Calculations on the Hf–vacancy complex (Hf_Al–V_Al) in sapphire (Al2O3) (charge -3, spin 1/2, about C1 symmetry, nucleus: Al with 6 O at 1.81 to 2.03 Å, 3.57 Å from the atom with the most spin) with DD-PBE0 on HSE06 geometries (remark: the sign means little, as η is near 1) yield a quadrupole coupling eQVzz/h of ²⁷Al of -4.86 MHz.
Calculations on the Li–Mg complex (Li_Al–Mg_Al) in w-AlN (charge -1, spin 1, about Cs symmetry, nucleus: Al with 4 N at 1.85 to 1.91 Å, 1.85 Å from the atom with the most spin, mean of 2 alike) with PBEsol on HSE06 geometries yield a quadrupole coupling eQVzz/h of ²⁷Al of 4.46 MHz and a net spin on the atom (in its Voronoi cell) of 0.002 electrons.